First-principles data

- Tl2ZnF4 (I4/mmm): PET-MAD-S 1.6 (machine-learned potential) minimum optical phonon frequency ω_min at the Γ point (imaginary modes negative) 36.41 cm-1
- Y2N (yttrium nitride) (P-3m1): SevenNet-l3i5 (machine-learned potential) average volume per atom 21 Å3/atom
- In2AlGaSe4 (indium aluminum gallium selenide) (C2): sX-LDA theoretical band gap 0.4 eV
- NbSbS (Immm): BEEF-vdW DOS within ~0.2 eV of EF 0.846 states/eV per atom
- AgAlS2 (silver aluminum sulfide) (P3m1), shear strain of +3.38% between the [0001] and [11-20] directions: GGA-PBEsol elastic strain energy 1.531 meV/atom, shear stress 0.813 GPa
- Ta2WVC2 (tantalum tungsten vanadium carbide) (Pm): DFT-LDA DOS within ~0.2 eV of EF 0.416 states/eV per atom
- MgSnTe2 (magnesium tin telluride) (R-3m): HSE average volume per atom 29 Å3/atom
- Tl2BaSn2Te4 (thallium barium tin telluride) (C2/m), +3% uniaxial strain parallel to [010]: r²SCAN longest Ba–neighbour distance in the first coordination sphere 3.507 angstrom, mean lateral strain ε_lat -0.840 %
- gamma-InSe, +3% strain along [1-100], no Poisson relaxation: r2SCAN+D3(BJ) theoretical band gap 0.6 eV; vs experiment: unstrained InSe (rhombohedral, R3m): band gap 1.32 eV (indirect)
- Be3Cd2Zn2S7 (beryllium cadmium zinc sulfide) (R3m): HLE16 electron effective mass 0.45 m0
- TaSi2C3 (I-4m2): r²SCAN electrical resistivity at 300 K 84 micro-ohm cm
- D03-ordered Fe3Al, (001) plane strained biaxially by +1%: GGA-PBEsol DOS within ~0.2 eV of EF 0.897 states/eV per atom, mean magnitude of the group velocity on the Fermi surface 2.403 10⁵ m/s, degree of spin polarisation around EF -34.92 %, maximum spin magnetic moment on a single atom 2.362 Bohr magnetons, elastic strain energy 0.873 meV/atom, half-trace of the in-plane stress tensor (compression negative) 1.472 GPa; vs experiment: unstrained Fe3Al (ordered bcc, Fm-3m): ordered moment 2.14 μB (for Fe, Fe site with eight Fe neighbours)
- NaLiSn2Br6 (sodium lithium tin bromide) (R3), lattice fixed to that of NaLiSn2Cl6: HSE theoretical band gap 3.1 eV
- LaCuAl3 (I4mm): r²SCAN formation enthalpy -0.5 eV atom⁻¹
- Mg-Y-Pd-Au compound MgYPdAu (F-43m): GGA-PBEsol formation enthalpy -0.8 eV atom⁻¹
- Lu-Sc-Zn-In compound LuScZnIn (I4/mmm): HSE formation enthalpy -0.4 eV atom⁻¹
- SrCu2O2 (I41/amd): r²SCAN (remark: without LO-TO splitting) maximum zone-center phonon frequency (no LO-TO splitting) 614 cm-1
- Co-Ni compound CoNi3 (R-3m), (0001) plane strained biaxially by +2.4%: MS-PBEl DOS within ~0.2 eV of EF 0.990 states/eV per atom, mean magnitude of the group velocity on the Fermi surface 3.495 10⁵ m/s, degree of spin polarisation around EF -68.65 %, maximum spin magnetic moment on a single atom 1.770 Bohr magnetons; vs experiment: unstrained CoNi3 (Fm-3m): ordered moment 1.9 μB (for Co, neutron diffraction)
- CuGaSeS (Cc): GGA-PBEsol electron effective mass 0.08 m0
- Hg3Cd5S5Se3 (P3m1): HSE theoretical band gap 0.8 eV
- PbSiO4 (P2221): GGA-PBEsol average volume per atom 18 Å3/atom
- CaLuS2 (calcium lutetium sulfide) (R-3m): rev-vdW-DF2 formation enthalpy -2.2 eV atom⁻¹
- Hf4N (hafnium nitride) (Cmmm): HISS theoretical band gap 0.0 eV
- ordered Sn0.4Ge0.2Si0.4 (R-3m): PET-MAD-S 1.6 (machine-learned potential) minimum optical phonon frequency ω_min at the Γ point (imaginary modes negative) 32.17 cm-1